First-principles data

| Compound | Space group | Functional | Energy relative to the Fdd2 phase [meV atom⁻¹] |
|---|---|---|---|
| cristobalite-like GeSe2 | I-42d | rev-vdW-DF2 | -16.00 |